compound; symmetry; system; theory; remark; energy of substitution [eV]
orthorhombic Al3CuRh4; Pmmm; nickel dopant on a copper site, on 1 of 4 sublattice sites; optB86b-vdW; doubtful: it includes the strain energy of another functional's geometry; 0.18
triclinic Zn5Hg2Se2Te5; P1; gallium dopant on a mercury site (next to 4 Te), on 1 of 4 sublattice sites; rMS-RPBEl; doubtful: it includes the strain energy of another functional's geometry; 0.43
tetragonal AuRu2Y3; P4/mmm; lithium dopant on a gold site, on 1 of 4 sublattice sites; r2SCAN+SOC; -; 1.58
InAl5P3Sb3; P3m1; Cd substituting for In, 1 in 4; PET-OMat-S+D3(BJ) (machine-learned potential); -; 0.03
tetragonal GaNi4Sc2Ge3; P-4m2; tin dopant on a gallium site, on 1 of 4 sublattice sites; DFT-r2SCAN; -; 0.95
monoclinic AlIn5P3Sb3; Cm; tin dopant on an antimony site (next to 4 In), on 1 of 9 sublattice sites; DFT-PBEsol; doubtful; 0.67
GaAl3As2Sb2; P3m1; Hg substituting for Ga, 1 in 4; MACE-MPA-0 (machine-learned potential); -; 0.92
CaTiGe2O7; C2; N substituting for O (site 2 of 4), 1 in 21; DFT-PBEsol; -; 4.72
tetragonal BeNa2GeSe4; I-4; bismuth dopant on a germanium site, on 1 of 4 sublattice sites; PBEsol+D3(BJ); doubtful: it includes the strain energy of another functional's geometry; 1.50
orthorhombic Ga2Mg5Ca; Immm; cadmium dopant on a gallium site, on 1 of 6 sublattice sites; MS-B86bl; doubtful: it includes the strain energy of another functional's geometry; 0.16
Nb3Co8Pt; P3m1; Mo substituting for Nb (next to 12 Co, 1 Nb and 3 Pt), 1 in 9; SOGGA11; "not the ground state; doubtful: it includes the strain energy of another functional's geometry"; 1.00
triclinic La4MgN; P-1; oxygen dopant on a nitrogen site, on 1 of 6 sublattice sites; DFT (LDA); doubtful: it includes the strain energy of another functional's geometry; -2.63
tetragonal Ga2S2Te; I4_1md; selenium dopant on a gallium site, on 1 of 12 sublattice sites; r2SCAN+rVV10; doubtful: it includes the strain energy of another functional's geometry; 3.64
Ba2Ca2PBiO; I4mm; Sr substituting for Ba (6-fold site), 1 in 10; DFT-HSE06; -; 0.03
B2 RuTi; -; indium dopant on a titanium site, on 1 of 16 sublattice sites; DFT-PBEsol; -; 1.37
monoclinic SrB2S4; P2/m; tellurium dopant on a sulfur site (site 2 of 2), on 1 of 16 sublattice sites; SevenNet-0+D3(BJ) (machine-learned potential); -; 1.63